Computed values

NbWS3Se (space group Cm), sheet, 2 layers by LDA (remark: doubtful) -> E_vac − EF 5.9 eV
tetragonal vanadium sulfide (V5S4) (space group I4/m), (110) slab, slab thickness = 12.5 Å by r²SCAN -> E_vac − EF 3.6 eV